Relaxed structures from a DFT study of these cases:
- an O vacancy with added S near the interface of amorphous Al2O3 on β-Ga2O3(-201)
- an O vacancy near the interface of amorphous Al2O3 on β-Ga2O3(-201)

They can include metastable forms and reference structures, such as a clean host or a free molecule. Learned potentials proposed many of the starting structures, and made any amorphous part.

A periodic cell (Al48Ga60O161S, charge +3, net moment 1 μB), relaxed in HSE06:
270
Lattice="10.5862 0 0 0.3246 10.5813 0 0 0 25.3893" pbc="T T T"
Al 0.466 9.933 0.035
Ga 5.966 8.68 0.127
Ga 3.678 6.64 0.235
Ga 7.833 0.143 0.427
Ga 9.879 2.244 0.361
Ga 1.687 4.221 0.453
O 3.373 4.841 0.821
O 5.446 6.936 0.773
O 7.61 9.07 1.02
O 0.982 2.659 1.087
O 6.205 4.008 1.148
O 0.4 5.503 1.072
O 4.762 9.949 1.095
O 9.591 0.465 1.177
O 6.651 1.431 1.245
O 3.885 1.904 1.233
O 8.389 6.123 1.163
O 2.606 7.68 1.284
O 10.483 8.486 1.311
O 1.843 10.419 1.316
O 8.813 3.382 1.402
Ga 6.453 5.875 2.002
Ga 4.338 3.749 2.076
Ga 3.209 9.268 2.147
Ga 2.071 1.59 2.228
Ga 1.031 7.178 2.236
Ga 8.686 8.016 2.178
Ga 5.06 0.788 2.402
Ga 7.266 2.894 2.462
Ga 9.373 4.938 2.473
Ga 10.837 10.098 2.626
O 4.934 5.302 3.111
O 7.112 7.354 3.138
O 2.757 3.199 3.159
O 3.308 0.376 3.284
O 5.503 2.515 3.319
O 7.661 4.626 3.35
O 9.886 6.702 3.256
O 2.058 6.023 3.43
O 4.273 8.185 3.411
O 1.476 8.816 3.402
O 9.249 9.441 3.447
O 0.618 1.063 3.488
O 6.443 10.255 3.499
O 8.312 1.767 3.597
O 10.505 3.923 3.579
Ga 3.773 6.488 3.921
Ga 1.647 4.347 4.049
Ga 5.977 8.531 3.977
Ga 7.784 0.098 4.129
Ga 9.999 2.253 4.133
Ga 3.178 0.504 5.129
Ga 9.747 6.856 5.114
Ga 5.372 2.63 5.165
Ga 7.556 4.747 5.185
Ga 1.372 8.926 5.229
O 4.868 0.955 5.711
O 9.246 5.197 5.747
O 7.054 3.077 5.76
O 3.652 6.591 5.843
O 0.827 7.265 5.758
O 3.042 9.428 5.755
O 4.218 3.812 5.937
O 1.476 4.466 5.929
O 6.414 5.935 5.948
O 8.608 8.027 5.948
O 5.853 8.698 5.872
O 7.68 0.243 5.976
O 2.049 1.681 5.971
O 9.86 2.366 5.993
O 10.793 10.124 5.998
Ga 2.663 3.228 6.932
Ga 4.835 5.37 6.886
Ga 1.885 6.213 6.932
Ga 7.04 7.481 6.913
Ga 4.084 8.336 6.896
Ga 6.238 10.466 6.924
Ga 0.49 1.103 6.957
Ga 8.095 2.002 6.982
Ga 10.281 4.118 6.966
Ga 9.221 9.559 6.952
O 5.254 7.118 7.931
O 9.303 0.744 7.984
O 6.531 1.422 7.984
O 0.897 2.88 7.994
O 8.723 3.548 8.021
O 3.089 5.006 7.954
O 0.341 5.626 8.033
O 2.519 7.754 7.959
O 7.445 9.225 7.955
O 4.704 9.873 7.969
O 3.673 2.187 8.213
O 5.851 4.325 8.21
O 8.052 6.44 8.233
O 1.499 0.055 8.252
O 10.231 8.504 8.264
Ga 3.216 0.485 8.721
Ga 5.374 2.627 8.709
Ga 7.548 4.758 8.715
Ga 1.362 8.933 8.746
Ga 9.757 6.816 8.777
Ga 9.204 0.835 9.81
Ga 0.787 3.017 9.824
Ga 2.975 5.138 9.785
Ga 5.105 7.285 9.756
Ga 7.318 9.385 9.782
O 2.449 3.504 10.44
O 4.637 5.622 10.404
O 6.783 7.726 10.368
O 8.998 9.771 10.435
O 0.254 1.368 10.455
O 3.082 0.642 10.608
O 8.028 2.035 10.576
O 5.251 2.766 10.586
O 7.494 4.895 10.631
O 3.977 8.46 10.592
O 1.211 9.059 10.636
O 6.163 10.562 10.591
O 10.245 4.205 10.719
O 1.863 6.337 10.658
O 9.621 6.878 10.719
Ga 8.638 3.548 11.487
Ga 1.326 0.272 11.606
Ga 6.441 1.506 11.572
Ga 3.507 2.397 11.615
Ga 5.669 4.523 11.559
Ga 0.367 5.757 11.626
Ga 7.772 6.691 11.573
Ga 2.465 7.896 11.627
Ga 4.615 9.991 11.582
Ga 10.055 8.705 11.661
O 1.949 1.823 12.642
O 6.847 3.251 12.57
O 2.838 9.618 12.644
O 4.693 1.17 12.673
O 4.16 3.941 12.662
O 6.314 6.044 12.656
O 8.473 8.12 12.652
O 10.683 10.257 12.654
O 7.497 0.464 12.828
O 0.63 7.497 12.793
O 5.651 8.921 12.81
O 9.636 2.614 12.907
O 1.266 4.725 12.949
O 3.453 6.874 12.942
O 8.985 5.143 12.996
Ga 9.196 0.884 13.343
Ga 0.798 3.011 13.403
Ga 3 5.158 13.392
Ga 5.166 7.271 13.433
Ga 7.336 9.364 13.35
Al 6.578 3.451 14.289
S 8.668 4.521 14.373
Al 2.771 9.773 14.396
Al 4.629 1.216 14.465
Al 0.541 7.725 14.574
O 6.237 1.838 14.904
O 4.419 10.176 14.897
O 1.313 0.303 15.161
O 9.139 1.025 15.196
O 5.683 4.63 15.233
O 3.071 5.141 15.221
O 2.141 8.31 15.165
O 7.247 9.585 15.21
O 3.555 2.366 15.346
O 0.739 2.921 15.262
O 5.429 7.44 15.281
O 0.424 6.138 15.37
O 9.977 8.824 15.456
O 8.154 6.831 15.559
Al 6.51 6.174 15.943
Al 1.934 1.758 16.003
Al 7.258 0.825 16.088
Al 4.144 3.932 16.111
Al 5.534 9.146 16.135
Al 10.595 10.408 16.158
Al 9.761 2.618 16.282
Al 9.537 5.869 16.278
Al 1.781 5.448 16.413
Al 8.335 8.575 16.371
O 7.972 2.548 16.765
O 5.603 0.252 16.958
Al 2.37 8.453 16.964
O 10.164 4.302 17.131
O 0.094 1.405 17.201
O 3.98 9.139 17.241
O 8.628 10.332 17.239
O 2.708 4.256 17.407
O 7.097 5.275 17.352
O 6.761 8.196 17.376
O 1.713 6.887 17.469
O 1.072 9.556 17.453
O 2.609 1.111 17.56
O 5.144 3.609 17.664
O 9.448 6.907 17.76
Al 4.111 0.221 17.914
Al 7.009 3.436 18.048
Al 1.097 0.49 18.352
Al 8.161 5.918 18.583
Al 3.85 4.16 18.755
Al 7.806 0.477 18.906
Al 0.497 7.356 18.868
O 6.686 1.907 19.045
Al 10.181 4.102 18.969
O 8.423 4.229 19.103
Al 6.582 8.313 19.168
O 4.421 0.465 19.649
O 0.199 5.678 19.613
O 4.203 5.601 19.672
O 2.098 7.892 19.728
O 4.883 8.38 19.712
O 0.504 2.853 19.788
O 7.443 6.863 19.808
O 7.556 9.619 19.759
O 9.19 0.666 19.893
O 10.306 8.554 19.932
O 1.204 0.154 19.994
O 3.493 2.943 19.961
Al 3.622 7.193 20.185
Al 5.271 2.077 20.254
Al 1.955 3.064 20.816
Al 4.417 9.758 20.824
Al 10.551 1.252 20.95
O 5.828 3.715 20.919
Al 1.238 9.101 20.924
Al 9.083 9.578 20.937
Al 5.046 5.29 21.365
Al 0.34 5.781 21.385
Al 7.989 6.507 21.5
O 1.682 4.63 21.691
O 9.239 5.227 21.845
O 4.113 6.848 21.834
O 2.934 9.428 21.792
O 5.446 1.461 21.933
O 1.567 1.826 21.948
O 10.617 10.216 21.936
O 0.902 7.304 22.035
O 8.672 8.034 21.975
O 6.409 6.218 22.124
O 5.574 9.31 22.066
O 9.509 2.197 22.229
O 8.167 10.556 22.316
O 4.293 4.36 22.733
Al 6.183 0.056 22.755
Al 5.619 3.106 22.756
Al 8.891 3.708 22.916
Al 5.489 7.65 22.856
Al 9.261 0.651 23.25
Al 2.67 4.733 23.194
O 7.192 3.677 23.474
Al 3.11 9.408 23.59
Al 1.737 1.714 23.685
Al 8.64 8.28 23.735
Al 0.992 7.355 23.773
O 6.926 7.962 23.998
O 3.056 0.533 24.098
O 2.062 3.393 24.161
O 2.222 6.121 24.215
O 4.281 8.169 24.194
O 9.874 7.023 24.261
O 1.53 8.945 24.272
O 0.239 1.02 24.357
O 5.276 2.396 24.388
O 9.754 4.138 24.405
O 9.422 9.727 24.412
O 6.198 10.488 24.496
O 8.268 1.663 24.671
Al 4.493 0.962 25.144
Al 6.816 2.862 25.145
Al 9.582 5.635 25.308

A periodic cell (Al48Ga60O161S, charge +2), relaxed in HSE06:
270
Lattice="10.5862 0 0 0.3246 10.5813 0 0 0 25.3893" pbc="T T T"
Al 0.464 9.933 0.035
Ga 5.964 8.683 0.126
Ga 3.674 6.643 0.234
Ga 7.831 0.144 0.425
Ga 9.877 2.245 0.361
Ga 1.685 4.223 0.451
O 3.372 4.842 0.82
O 5.444 6.936 0.77
O 7.609 9.071 1.019
O 0.982 2.659 1.083
O 0.398 5.505 1.072
O 4.761 9.95 1.098
O 9.591 0.464 1.175
O 6.651 1.433 1.248
O 3.884 1.904 1.234
O 6.204 4.009 1.152
O 8.388 6.125 1.166
O 2.604 7.682 1.287
O 10.483 8.486 1.314
O 1.842 10.419 1.317
O 8.81 3.383 1.404
Ga 6.449 5.877 2.006
Ga 4.336 3.75 2.08
Ga 2.069 1.59 2.231
Ga 1.031 7.179 2.245
Ga 8.684 8.017 2.181
Ga 3.209 9.268 2.154
Ga 5.06 0.786 2.407
Ga 7.265 2.893 2.47
Ga 9.371 4.938 2.479
Ga 10.836 10.097 2.628
O 4.931 5.304 3.111
O 7.109 7.355 3.137
O 2.755 3.201 3.156
O 3.307 0.375 3.288
O 5.501 2.514 3.324
O 9.887 6.703 3.261
O 7.661 4.624 3.356
O 2.062 6.021 3.429
O 4.277 8.18 3.411
O 1.475 8.817 3.407
O 9.246 9.442 3.445
O 0.615 1.064 3.484
O 6.445 10.25 3.499
O 8.314 1.76 3.596
O 10.509 3.918 3.574
Ga 3.776 6.486 3.935
Ga 5.978 8.529 3.991
Ga 7.784 0.095 4.141
Ga 9.998 2.252 4.142
Ga 1.648 4.347 4.057
Ga 3.181 0.5 5.139
Ga 9.75 6.854 5.126
Ga 5.374 2.625 5.176
Ga 7.559 4.742 5.198
Ga 1.374 8.925 5.239
O 4.877 0.944 5.708
O 9.255 5.188 5.74
O 3.052 9.417 5.747
O 7.061 3.065 5.755
O 3.661 6.585 5.849
O 0.836 7.258 5.752
O 4.222 3.81 5.941
O 1.483 4.464 5.931
O 5.859 8.69 5.881
O 7.681 0.235 5.984
O 2.049 1.682 5.966
O 9.861 2.362 5.997
O 6.415 5.933 5.952
O 8.61 8.023 5.956
O 10.79 10.122 6
Ga 2.666 3.225 6.943
Ga 4.843 5.363 6.908
Ga 1.889 6.209 6.943
Ga 7.046 7.47 6.934
Ga 4.089 8.331 6.91
Ga 6.243 10.459 6.941
Ga 0.491 1.103 6.969
Ga 8.096 1.999 6.997
Ga 10.28 4.116 6.979
Ga 9.223 9.555 6.973
O 5.264 7.111 7.947
O 9.301 0.742 7.995
O 6.53 1.42 7.984
O 0.901 2.877 7.992
O 8.721 3.548 8.017
O 3.096 5.003 7.964
O 0.342 5.628 8.024
O 2.52 7.753 7.951
O 7.448 9.214 7.972
O 4.706 9.869 7.965
O 1.516 0.038 8.226
O 3.685 2.175 8.202
O 5.868 4.313 8.214
O 8.063 6.418 8.237
O 10.238 8.488 8.263
Ga 3.221 0.48 8.73
Ga 5.378 2.623 8.73
Ga 7.558 4.744 8.766
Ga 9.761 6.805 8.802
Ga 1.366 8.928 8.752
Ga 9.196 0.855 9.834
Ga 0.785 3.01 9.834
Ga 2.982 5.127 9.807
Ga 5.134 7.264 9.785
Ga 7.333 9.364 9.812
O 0.288 1.331 10.407
O 2.46 3.48 10.424
O 4.653 5.601 10.411
O 6.814 7.698 10.396
O 9.017 9.77 10.435
O 3.097 0.625 10.603
O 8.029 2.066 10.586
O 5.25 2.756 10.597
O 3.994 8.44 10.6
O 1.227 9.047 10.629
O 6.177 10.558 10.593
O 10.242 4.215 10.679
O 7.492 4.893 10.664
O 1.86 6.326 10.654
O 9.627 6.873 10.73
Ga 1.334 0.263 11.608
Ga 6.456 1.51 11.59
Ga 3.516 2.392 11.627
Ga 8.668 3.567 11.578
Ga 5.672 4.512 11.604
Ga 0.359 5.735 11.643
Ga 7.792 6.652 11.643
Ga 2.466 7.88 11.631
Ga 4.626 9.986 11.588
Ga 10.065 8.688 11.662
O 1.977 1.8 12.636
O 6.825 3.235 12.602
O 2.853 9.606 12.641
O 4.704 1.159 12.681
O 4.137 3.945 12.659
O 6.303 6.043 12.692
O 8.485 8.117 12.665
O 10.708 10.216 12.656
O 7.512 0.444 12.819
O 9.742 2.487 12.765
O 0.642 7.487 12.782
O 5.661 8.916 12.811
O 1.278 4.702 12.924
O 3.448 6.861 12.95
O 8.989 5 13.011
Ga 9.215 0.852 13.331
Ga 0.807 2.993 13.381
Ga 2.986 5.152 13.428
Ga 5.15 7.281 13.442
Ga 7.343 9.356 13.369
Al 6.616 3.455 14.335
Al 2.778 9.772 14.393
Al 4.64 1.217 14.476
S 8.675 4.388 14.501
Al 0.526 7.739 14.565
O 6.243 1.836 14.919
O 4.421 10.174 14.903
O 1.329 0.314 15.148
O 9.154 1.033 15.176
O 0.795 2.934 15.236
O 5.626 4.63 15.211
O 2.132 8.315 15.154
O 7.232 9.63 15.216
O 2.978 5.12 15.252
O 0.362 6.16 15.333
O 5.419 7.442 15.286
O 3.57 2.365 15.359
O 9.979 8.868 15.437
O 8.114 6.977 15.538
Al 6.541 6.149 15.835
Al 1.947 1.766 16.001
Al 7.258 0.837 16.088
Al 4.111 3.956 16.112
Al 10.621 10.432 16.123
Al 9.765 2.664 16.166
Al 9.432 5.9 16.179
Al 5.531 9.148 16.152
Al 1.619 5.351 16.439
Al 8.321 8.615 16.368
O 7.989 2.549 16.772
O 5.584 0.27 16.971
Al 2.353 8.425 16.951
O 10.296 4.359 17.103
O 0.101 1.439 17.159
O 3.96 9.133 17.247
O 8.613 10.356 17.246
O 7.158 5.286 17.266
O 2.686 4.232 17.431
O 6.744 8.263 17.398
O 1.071 9.565 17.437
O 1.668 6.864 17.452
O 2.605 1.117 17.565
O 5.156 3.657 17.669
O 9.44 6.917 17.725
Al 4.095 0.217 17.915
Al 7.021 3.448 18.019
Al 1.08 0.506 18.324
Al 8.165 5.941 18.538
Al 3.846 4.173 18.751
Al 0.472 7.357 18.831
Al 7.791 0.494 18.896
Al 10.206 4.12 18.921
O 6.681 1.931 19.048
O 8.444 4.249 19.051
Al 6.576 8.332 19.165
O 0.192 5.691 19.608
O 4.414 0.475 19.654
O 4.192 5.608 19.684
O 2.088 7.9 19.713
O 4.878 8.387 19.726
O 0.496 2.868 19.786
O 7.437 6.863 19.783
O 7.545 9.638 19.774
O 9.171 0.678 19.897
O 10.295 8.56 19.917
O 1.183 0.17 19.972
O 3.502 2.956 19.97
Al 3.61 7.203 20.183
Al 5.27 2.092 20.251
Al 1.952 3.07 20.805
Al 4.409 9.767 20.821
Al 10.541 1.266 20.934
O 5.83 3.728 20.938
Al 1.228 9.115 20.892
Al 9.075 9.589 20.923
Al 5.037 5.301 21.365
Al 0.333 5.785 21.371
Al 7.983 6.511 21.474
O 1.676 4.634 21.688
O 9.23 5.233 21.842
O 4.101 6.86 21.839
O 2.92 9.439 21.783
O 5.448 1.474 21.935
O 1.564 1.833 21.941
O 10.612 10.224 21.927
O 0.893 7.303 22.031
O 8.664 8.037 21.963
O 6.404 6.235 22.111
O 5.556 9.326 22.077
O 9.505 2.204 22.232
O 8.163 10.556 22.326
O 4.291 4.376 22.744
Al 6.178 0.068 22.755
Al 5.618 3.119 22.757
Al 8.888 3.718 22.914
Al 5.482 7.659 22.851
Al 9.263 0.652 23.243
Al 2.662 4.74 23.189
O 7.191 3.686 23.483
Al 3.105 9.412 23.58
Al 1.733 1.718 23.676
Al 8.634 8.287 23.72
Al 0.985 7.359 23.764
O 6.921 7.97 23.994
O 3.054 0.537 24.094
O 2.059 3.397 24.158
O 2.214 6.125 24.217
O 4.275 8.175 24.195
O 9.868 7.03 24.26
O 1.528 8.946 24.27
O 0.239 1.022 24.355
O 5.275 2.402 24.39
O 9.752 4.145 24.405
O 9.422 9.727 24.41
O 6.197 10.495 24.499
O 8.267 1.666 24.673
Al 4.49 0.966 25.144
Al 6.815 2.865 25.149
Al 9.581 5.641 25.309

A periodic cell (Al48Ga60O161S, charge +1, net moment 1 μB), relaxed in HSE06:
270
Lattice="10.5862 0 0 0.3246 10.5813 0 0 0 25.3893" pbc="T T T"
Al 0.455 9.936 0.027
Ga 5.969 8.681 0.121
Ga 3.672 6.659 0.223
Ga 9.869 2.251 0.349
Ga 7.823 0.144 0.418
Ga 1.676 4.238 0.437
O 3.363 4.858 0.819
O 5.442 6.944 0.78
O 7.598 9.081 1.035
O 0.976 2.673 1.077
O 0.389 5.518 1.066
O 4.759 9.956 1.105
O 9.584 0.467 1.173
O 3.876 1.911 1.24
O 6.196 4.019 1.161
O 8.385 6.135 1.161
O 6.646 1.435 1.263
O 2.606 7.692 1.291
O 10.481 8.494 1.312
O 1.839 10.43 1.318
O 8.801 3.385 1.404
Ga 6.445 5.887 2.014
Ga 4.33 3.764 2.077
Ga 2.067 1.605 2.226
Ga 1.029 7.193 2.241
Ga 8.683 8.028 2.18
Ga 3.207 9.282 2.156
Ga 5.059 0.797 2.413
Ga 7.259 2.902 2.474
Ga 9.369 4.95 2.465
Ga 10.835 10.114 2.623
O 4.924 5.316 3.118
O 7.109 7.366 3.147
O 2.75 3.217 3.154
O 3.306 0.391 3.295
O 5.495 2.529 3.331
O 9.883 6.72 3.255
O 7.657 4.641 3.352
O 2.058 6.038 3.429
O 4.275 8.195 3.419
O 1.474 8.837 3.407
O 9.247 9.456 3.448
O 0.612 1.083 3.479
O 6.443 10.264 3.512
O 8.312 1.775 3.602
O 10.506 3.936 3.567
Ga 3.771 6.502 3.941
Ga 5.976 8.542 3.999
Ga 7.784 0.109 4.144
Ga 9.997 2.27 4.139
Ga 1.644 4.363 4.055
Ga 3.184 0.526 5.146
Ga 9.745 6.887 5.12
Ga 5.369 2.653 5.183
Ga 7.551 4.774 5.195
Ga 1.37 8.96 5.241
O 4.879 0.97 5.718
O 9.25 5.219 5.726
O 0.834 7.29 5.742
O 7.059 3.095 5.752
O 3.05 9.444 5.754
O 4.217 3.84 5.944
O 1.482 4.49 5.925
O 6.405 5.963 5.949
O 3.654 6.611 5.856
O 8.605 8.06 5.949
O 5.852 8.717 5.889
O 7.679 0.267 5.989
O 2.053 1.713 5.967
O 9.864 2.395 5.992
O 10.789 10.171 5.986
Ga 4.836 5.392 6.92
Ga 1.887 6.241 6.941
Ga 7.041 7.503 6.936
Ga 4.085 8.361 6.927
Ga 0.494 1.14 6.973
Ga 8.096 2.033 6.998
Ga 2.665 3.257 6.954
Ga 10.28 4.15 6.97
Ga 9.223 9.599 6.968
Ga 6.242 10.492 6.96
O 9.305 0.79 8
O 6.533 1.456 7.997
O 0.905 2.91 7.989
O 8.719 3.581 8.001
O 3.086 5.033 7.973
O 0.335 5.669 7.996
O 5.259 7.139 7.96
O 2.513 7.789 7.955
O 7.445 9.246 7.978
O 4.702 9.902 7.978
O 1.521 0.083 8.236
O 3.693 2.201 8.208
O 5.866 4.337 8.207
O 8.066 6.448 8.21
O 10.258 8.549 8.219
Ga 3.224 0.514 8.757
Ga 5.378 2.655 8.754
Ga 7.558 4.778 8.751
Ga 9.767 6.87 8.758
Ga 1.371 8.973 8.766
Ga 9.198 0.902 9.847
Ga 0.792 3.038 9.837
Ga 2.955 5.162 9.826
Ga 5.142 7.28 9.81
Ga 7.335 9.381 9.827
O 0.282 1.381 10.438
O 2.474 3.491 10.415
O 4.639 5.614 10.407
O 6.831 7.709 10.399
O 9.015 9.819 10.422
O 3.104 0.648 10.631
O 5.261 2.77 10.622
O 10.215 4.218 10.64
O 7.464 4.897 10.631
O 9.669 7.013 10.629
O 3.989 8.447 10.625
O 1.245 9.105 10.637
O 6.174 10.574 10.614
O 8.051 2.099 10.651
O 1.82 6.343 10.668
Ga 1.341 0.29 11.634
Ga 6.461 1.525 11.611
Ga 8.648 3.662 11.59
Ga 5.662 4.551 11.617
Ga 0.257 5.765 11.638
Ga 7.868 6.662 11.633
Ga 4.626 9.988 11.618
Ga 3.509 2.416 11.658
Ga 2.442 7.881 11.661
Ga 10.078 8.755 11.66
O 1.944 1.836 12.643
O 6.83 3.294 12.642
O 10.674 10.334 12.619
O 4.7 1.176 12.721
O 4.133 3.959 12.679
O 9.119 5.507 12.687
O 6.316 6.064 12.666
O 8.517 8.176 12.663
O 2.865 9.617 12.676
O 0.69 7.58 12.792
O 5.673 8.919 12.828
O 7.494 0.477 12.86
O 1.263 4.689 12.872
O 9.615 2.685 12.979
O 3.45 6.84 12.95
Ga 9.19 0.918 13.385
Ga 5.157 7.269 13.438
Ga 7.356 9.364 13.409
Ga 0.81 3.019 13.45
Ga 2.946 5.149 13.459
Al 6.459 3.379 14.357
Al 9.18 5.893 14.425
Al 2.818 9.697 14.442
Al 4.635 1.159 14.521
Al 0.65 7.692 14.605
O 6.23 1.758 15.01
S 8.553 3.845 15.011
O 4.453 10.123 14.957
O 0.202 6.056 15.105
O 1.321 0.185 15.175
O 9.12 0.927 15.228
O 5.519 4.604 15.205
O 2.239 8.206 15.186
O 0.783 2.813 15.279
O 2.801 4.996 15.262
O 7.978 6.825 15.278
O 5.325 7.393 15.287
O 7.262 9.522 15.25
O 3.544 2.29 15.381
O 10.02 8.741 15.392
Al 6.433 6.128 15.914
Al 1.934 1.631 16.019
Al 7.323 0.654 16.113
Al 4.011 3.909 16.146
Al 5.577 9.045 16.167
Al 10.532 10.288 16.199
Al 9.82 2.555 16.412
Al 1.372 5.148 16.483
Al 8.473 8.329 16.458
Al 2.394 8.261 16.997
O 5.674 0.105 17.076
O 8.035 2.169 17.145
O 0.155 1.252 17.202
O 10.549 4.104 17.246
O 8.738 10.141 17.233
O 7.053 5.194 17.268
O 6.742 8.034 17.331
O 3.99 9.017 17.278
O 1.527 6.752 17.362
O 2.699 4.194 17.464
O 1.071 9.379 17.477
O 2.646 0.972 17.562
O 5.135 3.547 17.683
O 9.328 7.186 17.693
Al 4.141 0.099 17.952
Al 6.999 3.365 18.107
Al 1.149 0.323 18.326
Al 8.234 5.933 18.342
Al 0.348 7.428 18.697
Al 7.801 0.527 18.821
Al 3.854 4.115 18.766
Al 10.223 4.107 18.977
O 8.468 4.244 18.976
Al 6.628 8.249 19.118
O 6.619 1.896 19.179
O 10.694 5.752 19.57
O 2.117 7.889 19.63
O 4.379 0.425 19.69
O 4.199 5.564 19.686
O 7.475 6.769 19.698
O 4.93 8.332 19.727
O 7.556 9.61 19.689
O 9.147 0.669 19.896
O 0.462 2.863 19.889
O 10.313 8.577 19.927
O 1.184 0.142 19.993
O 3.489 2.925 20.013
Al 3.618 7.169 20.148
Al 5.219 2.052 20.304
Al 1.941 3.059 20.841
Al 4.417 9.698 20.821
Al 10.529 1.257 20.919
Al 1.23 9.073 20.885
Al 9.062 9.594 20.869
O 5.81 3.706 20.98
Al 0.326 5.821 21.321
Al 5.037 5.288 21.364
Al 7.989 6.477 21.385
O 1.669 4.659 21.673
O 9.242 5.221 21.832
O 4.097 6.85 21.825
O 2.921 9.4 21.785
O 8.645 8.014 21.91
O 10.597 10.223 21.929
O 5.408 1.462 21.991
O 1.57 1.813 21.969
O 0.909 7.326 22.007
O 6.415 6.235 22.074
O 5.55 9.308 22.097
O 9.488 2.193 22.244
O 8.145 10.522 22.325
Al 6.165 0.056 22.762
Al 5.607 3.122 22.777
O 4.289 4.395 22.775
Al 5.491 7.636 22.837
Al 8.887 3.72 22.907
Al 9.258 0.634 23.222
Al 2.65 4.755 23.178
O 7.19 3.691 23.498
Al 3.107 9.402 23.575
Al 1.732 1.713 23.692
Al 0.978 7.368 23.744
Al 8.625 8.291 23.659
O 6.921 7.96 23.991
O 3.053 0.526 24.11
O 2.051 3.405 24.151
O 2.192 6.13 24.215
O 9.862 7.037 24.231
O 4.272 8.154 24.198
O 1.526 8.946 24.271
O 0.232 1.019 24.364
O 5.272 2.409 24.417
O 9.744 4.146 24.411
O 9.411 9.719 24.405
O 6.198 10.491 24.512
O 8.255 1.663 24.68
Al 4.488 0.965 25.152
Al 6.819 2.872 25.155
Al 9.575 5.658 25.293
